r²SCAN run on a-InGaZnO (In:Ga:Zn = 3:1:1), Ga atom (bonded to 4 O; 3.80 Å from the defect) at interstitial H (charge +1; as a hydroxyl; nearest metals In at 2.6 Å, In at 2.6 Å, In at 2.8 Å, In at 2.9 Å and In at 3.1 Å) (remark: not checked against measurements; a learned potential made the glass; without the cell's charged background, about 0.2 eV higher per unit of positive charge; with the core hole its sign may differ) finished: initial-state Ga 1s binding-energy shift (relative to its element's mean in the defect-free film) = -0.22 eV, initial-state Ga 1s binding-energy shift (relative to the same atom without the defect) = 0.01 eV
PBEsol run on perovskite SrTiO3 with 1 Sr replaced by La and 1 Ti by Al in a supercell of 8 formula units, single SQS cell clamped at its stress-free shape and volume, P1 space group, pseudocubic setting with a ≤ b ≤ c, one domain, T = 0 K (remark: the same calculation in r2SCAN+rVV10 missed its lab check; the cell is polar, so this may be a frozen ferroelectric's response; omits the quantum motion that keeps real SrTiO3 non-polar) finished: mean static permittivity = 287, static permittivity along a = 328, static permittivity along b = 286, static permittivity along c = 248
scalar-relativistic MP2 run on two-atom system of uncharged P and Ta in free space, lowest electronic state found, head-on collision, vs. center-of-mass energy (remark: not checked against measurements) finished: distance of closest approach (at 1000 eV) = 0.569 Å
r2SCAN+rVV10//rev-vdW-DF2 run on splitting of SiHCH2CHCH2* into CH2CHCH2* and SiH* on the NiSi2(111) surface with silicon as the outermost layer (remark: not checked against measurements) finished: reaction energy (each species adsorbed separately) = 0.47 eV
r2SCAN+rVV10 run on Sb(NMe2)3 adsorbed on α-cristobalite SiO2(101) with 4.9 single silanols per nm², coverage 0.61 per nm², reacted: SbC6H19N3 (with H from the surface, on O) (remark: this method missed its lab check; other products may be lower) finished: reactive adsorption energy from the gas (negative if exothermic) = -1.32 eV
HSE06 run on ZB indium arsenide, Te atom occupying an As lattice site, μ_i = μ_i(pure element) for every species (remark: not checked against measurements) finished: formation energy with Fermi level in mid gap = -0.46 eV, most stable charge with Fermi level in mid gap = 1 e, formation energy with Fermi level at valence band top (charge +1) = -0.68 eV
r2SCAN+rVV10 run on uncovered amorphous HfO2 surface, etch step *HfF + HF(g) → *HfF-F + H (on 1 O) (HF splitting its H-F bond; once the site has reacted with 1 HF), lateral cell area of 1.19 nm² (remark: not checked against measurements; one patch of a glass that a learned potential made) finished: activation barrier (from the adsorbed state) = 0.35 eV, transition-state energy (relative to the separated reactants) = -0.26 eV, reverse barrier = 0.29 eV
r2SCAN-D4/SMD//B3LYP-D4 run on the aqueous cleavage of the Sn-O bond of Sn(CH3)(OH)2-OSn(OH)2CH3 (a cluster model of a tin-oxo resist) by H2SO4, 3 further explicit waters, etchant at 1 mol/L, its parts already together, a path on which the metal first binds the new group (remark: this method missed its lab check; the change with temperature is unreliable; the metal has fewer neighbors than in many solids, so may react far more easily than its film; the metal may hold too few waters; ωB97M-V's barriers on metals are below measured ones; forms with a further bridge, which can be much lower, were left out) finished: log10 of the Eyring rate per bond in s⁻¹ (80 °C, 1 mol/L of preassociated etchant) = 8.4, log10 of the Eyring rate per bond in s⁻¹ (160 °C, 1 mol/L of preassociated etchant) = 9.1
r2SCAN+rVV10 run on fluorinated wurtzite ZnO(10-10), with 11.9 F per nm², ligand transfer F* + SOCl2 → Cl* + SOFCl, which hands Cl to a top Zn atom (originally bonded to 4 F and 1 O), 1.34 nm² cell (remark: this method missed its lab check on barriers; the surface is metastable, as it has a lower form) finished: activation barrier (from the adsorbed state) = 0.61 eV, transition-state energy (relative to the separated reactants) = 0.00 eV, reverse barrier (from the adsorbed products) = 0.47 eV
optB88-vdW//rev-vdW-DF2 run on reaction Ru(EtCp)2(g) + 4 HCHO(g) → Ru(s) + 7 C2H2(g) + 4 CO(g) + 6 H2(g) (remark: this method missed its lab check, putting depositions too far uphill) finished: electronic reaction energy = 18.37 eV, reaction free energy with each gas at 1 bar (200 °C) = 8.06 eV, reaction free energy with each gas at 1 bar (300 °C) = 6.28 eV, reaction free energy with each gas at 1 bar (400 °C) = 4.48 eV
RPBE on r2SCAN geometries run on Ti2N (dititanium nitride) in #136, Pt impurity, element-rich limits at μ_i = μ_i(pure element) or where a vacancy formation energy reaches zero, other compounds neglected (remark: the same calculation in r2SCAN missed its lab check) finished: equilibrium activation energy of diffusion by Ti vacancies, from its most stable site (Ti-rich) = 5.31 eV, equilibrium activation energy of diffusion by Ti vacancies, from its most stable site (N-rich) = 3.19 eV
rev-vdW-DF2 run on In in place of one Al atom 2.2 Å below the Al/Rh-terminated RhAl(110) surface (remark: this method missed its lab check on pure metals) finished: substitution energy (In taken from gaseous InH3 minus 3/2 H2, Al returned to solid Al) = -0.14 eV, segregation energy (from the like site 4.3 Å deep, negative if this site is favored) = -0.02 eV